Simulation summary

Crystal	Case	Functional	Remark	Total infrared stretching intensity after the reaction step, polarised perpendicular to the surface [km/mol]
amorphous SiO2 with a surface OH density of 4.1 nm⁻²	cell's unreacted O-H bonds (4, held in place) around the step O-H* + Si(nPr)Cl3 → O-Si(nPr)Cl2* + HCl, 1.5 nm² cell	PBEsol Born charges	not checked against measurements; one small patch, and a learned potential made the glass; the product may have lower forms; rough, from few k-points	33